When a free-standing 0.68 nm thick (110) film of Ir in Fm-3m (5 atomic layers, with 9.5 N atoms/nm² adsorbed in an ordered layer on the top face, 300 K, current along [1-10]) is calculated with r2SCAN (remark: not checked against measurements; the adsorbed layer is unstable against desorbing as molecules), the Sharvin conductance per width G_Sh/W at a Fermi-level offset of -0.2 eV is 11.1 G₀/nm, the Sharvin conductance per width G_Sh/W at a Fermi-level offset of -0.1 eV is 11.0 G₀/nm, the Sharvin conductance per width G_Sh/W at a Fermi-level offset of +0.1 eV is 12.4 G₀/nm and the Sharvin conductance per width G_Sh/W at a Fermi-level offset of +0.2 eV is 12.9 G₀/nm. We ran RPBE on rescaled r²SCAN geometries on a free-standing 0.72 nm thick (100) film of Cu in Fm-3m (4 atomic layers, with 7.8 F atoms/nm² adsorbed in an ordered layer on the top face, 300 K, current along [001]) (remark: not checked against measurements) and found that its Sharvin conductance per width G_Sh/W at a Fermi-level offset of -0.2 eV is 6.93 G₀/nm, its Sharvin conductance per width G_Sh/W at a Fermi-level offset of -0.1 eV is 6.47 G₀/nm, its Sharvin conductance per width G_Sh/W at a Fermi-level offset of +0.1 eV is 5.02 G₀/nm and its Sharvin conductance per width G_Sh/W at a Fermi-level offset of +0.2 eV is 4.68 G₀/nm.